Computed values

r2SCAN predicts that the sulfur-copper pair (S_O–Cu_i) in monoclinic HfO2 (charge -1, on the O site with 3 Hf at 2.04 to 2.14 Å, atom: Hf with 6 O at 2.13 to 2.36 Å, 1 S at 2.38 Å and 1 Cu at 2.65 Å, 2.2 Å from the defect) has a ground-state Bader charge of Hf of 2.38 e and a Δq_Bader(Hf) relative to the pristine bulk of -0.28 e.